Computed values

1. cubic Cs2SeCl6 (No. 225): r2SCAN+rVV10 reciprocal of the direction-averaged inverse hole effective mass 2.194 m_0
2. rock-salt SrS, [001], [110] shear strain component = +3%: GLLB-SC reciprocal of the direction-averaged inverse hole effective mass 0.701 m_0
3. wurtzite MgTe: GLLB-SC reciprocal of the direction-averaged inverse hole effective mass 0.552 m_0
4. zinc-blende BeS (No. 216), at 6 GPa: DFT (LDA) reciprocal of the direction-averaged inverse hole effective mass 0.438 m_0
5. zinc-blende CdTe (No. 216): LAK reciprocal of the direction-averaged inverse hole effective mass 0.213 m_0 [measured: hole mass = 0.66 m_e (zincblende, 77 K)]
6. cubic Sr3SnTe4 (No. 221): DFT (LDA) reciprocal of the direction-averaged inverse hole effective mass 0.072 m_0, Voigt–Reuss–Hill shear modulus 22.60 GPa, aggregate Young's modulus Y (VRH) 57.30 GPa, maximum phonon frequency at Γ (simulation cell) 143.7 cm-1, Poisson's ratio (Hill) 0.267, polycrystalline longitudinal elastic wave velocity vl 3.608 km/s
7. cubic ordered Na1.75Li0.25Se (No. 215): DFT-PBEsol (remark: doubtful) reciprocal of the direction-averaged inverse hole effective mass 0.734 m_0
8. c-BAs, at 3 GPa: PBE+D3(BJ) reciprocal of the direction-averaged inverse hole effective mass 0.235 m_0
9. rhombohedral AgNCO (No. 160): DFT-PBE reciprocal of the direction-averaged inverse hole effective mass 1.371 m_0
10. NaCl-type CaSe, at 1.5 GPa: optB88-vdW reciprocal of the direction-averaged inverse hole effective mass 0.395 m_0
11. rhombohedral ordered Sc0.5Ga0.5N (No. 160), lattice parameters set to ScInN2 values: DFT-PBE reciprocal of the direction-averaged inverse hole effective mass 0.800 m_0
12. Ca3NSb (Pm-3m), +1.6% uniaxial strain along [001]: RPBE reciprocal of the direction-averaged inverse hole effective mass 0.179 m_0, E_strain 1.978 meV/atom, applied uniaxial stress (σ > 0 for tension) 1.603 GPa
13. rhombohedral NaNCO (No. 160), ε_biax = +1% in the (0001) plane: DFT-PBE reciprocal of the direction-averaged inverse hole effective mass 2.462 m_0
14. zinc-blende GaP, at 1.5 GPa: DFT-PBEsol reciprocal of the direction-averaged inverse hole effective mass 0.213 m_0 [measured: GaP (F-43m) at ambient pressure: hole mass = 0.6 m_e (weighted average)]
15. zinc-blende ZnSe, ε_biax = +0.75% in the (001) plane: r2SCAN+D3(BJ) reciprocal of the direction-averaged inverse hole effective mass 0.278 m_0, E_strain 0.715 meV/atom, mean in-plane stress σ∥ (positive = tensile) 0.623 GPa [measured: unstrained ZnSe (zincblende, F-43m): hole mass = 0.6 m_e (300 K)]
16. zinc-blende CdS (F-43m), at 2 GPa: DFT-PBEsol reciprocal of the direction-averaged inverse hole effective mass 0.275 m_0, Voigt–Reuss–Hill shear modulus 16.05 GPa, aggregate Young's modulus Y (VRH) 44.76 GPa, C11 82.08 GPa, C12 65.25 GPa [measured: CdS (P63mc) at ambient pressure: hole mass = 0.8 m_e (density-of-states), Young's modulus = 42 GPa; CdS (hexagonal, P63mc) at ambient pressure: shear modulus = 15 GPa (293 K, polycrystal average from single-crystal data)]
17. ZnGeN2 (R-3m): rSCAN reciprocal of the direction-averaged inverse hole effective mass 0.627 m_0
18. rhombohedral ZrSiC2 (No. 160): DFT (LDA) reciprocal of the direction-averaged inverse hole effective mass 0.793 m_0
19. tetragonal Zn2HgSSe2 (No. 119): PBEsol+D3 reciprocal of the direction-averaged inverse hole effective mass 0.167 m_0
20. tetragonal InBN2 (No. 115): DFT-PBEsol reciprocal of the direction-averaged inverse hole effective mass 0.294 m_0, Voigt–Reuss–Hill shear modulus 114.5 GPa, aggregate Young's modulus Y (VRH) 292.6 GPa, C11 400.0 GPa, C12 73.29 GPa
21. cubic CaZn3O4 (No. 215): PBE+D3(BJ) reciprocal of the direction-averaged inverse hole effective mass 0.944 m_0, Voigt–Reuss–Hill shear modulus 18.86 GPa, aggregate Young's modulus Y (VRH) 53.41 GPa, C11 120.6 GPa, C12 99.20 GPa
22. rhombohedral KNbO3 (R3m), at 6 GPa: DFT-PBEsol (remark: doubtful) reciprocal of the direction-averaged inverse hole effective mass 1.420 m_0
23. tetragonal rutile SnO2: DFT-PBE reciprocal of the direction-averaged inverse hole effective mass 1.460 m_0
24. c-BN, ε_biax = -0.5% in the (111) plane: DFT-PBE reciprocal of the direction-averaged inverse hole effective mass 0.521 m_0, E_strain 0.965 meV/atom, mean in-plane stress σ∥ (positive = tensile) -5.234 GPa